Task: estimate the r²SCAN+U result for SrBiFeTiO6 (R3).
Answer: formation energy -2.48 eV/atom

Task: estimate the r2SCAN result for BaPt2Zn3 (Cmcm).
Answer: states at the Fermi level per eV per atom of its element (Ba 5d) 0.85, states at the Fermi level per eV per atom of its element (Pt 5d) 0.18 and states at the Fermi level per eV per atom of its element (Zn 3d) 0.010

Q: What does r2SCAN give for ScMg2Au4Al (No. 166)?
A: The reflectance (450 nm) is 66 %, the reflectance (550 nm) is 69 %, the reflectance (633 nm) is 69 % and the reflectance (650 nm) is 70 %.

Q: What does r2SCAN give for Na2Ag2PuSe4 (C2/m)?
A: The nearest neighbours (Ag–Se) is 2.61 Å, the nearest neighbours (Pu–Se) is 2.87 Å and the nearest neighbours (Na–Se) is 3.01 Å.